First-principles data

Within r2SCAN+rVV10, the ligand transfer F* + SiH4 → H* + SiH3F, which hands H to a top Zn atom (originally bonded to 4 F and 1 O) on fluorinated wurtzite ZnO(10-10), with 11.9 F per nm² (1.34 nm² cell) (remark: the surface is metastable, as it has a lower form) is found to have a H-Zn distance of the newly formed bond in the product of 1.57 Å.